Calculated properties

Formula  Symmetry  Case  Theory  Remark  Equilibrium activation energy Q for diffusion via Ru vacancies in the Ru-rich limit, measured from its lowest-energy site [eV]  Al-rich equilibrium activation enthalpy of diffusion via V_Ru, with its most stable site as the zero of energy [eV]
cubic RuAl  Pm-3m, No. 221  Pt dissolved, rich limits set by the pure elements or spontaneous vacancies, ignoring other compounds  PBEsol on r2SCAN geometries  the same calculation in r2SCAN missed its lab check  4.18  2.92